First-principles data

*CH3CH2C → *CH3CHC + *H over Rh(211) by optB88-vdW//rev-vdW-DF2 (remark: the same calculation in rev-vdW-DF2 missed its lab check) => reaction barrier measured from the adsorbed reactant 0.67 eV